DFT results

Within TM, Si3Ge5 (space group Cm) (remark: doubtful: it includes the strain energy of another functional's geometry) is found to have an alloy formation energy referenced to the P63/mmc phases of silicon and germanium of 12.73 meV atom⁻¹.
Within PET-MAD-S 1.6 (machine-learned potential), a neutral vacancy on the Ta sublattice in C14 V2Ta (supercell of 36 atoms, under tantalum-rich conditions) is found to have a ΔE_f of 5.60 eV.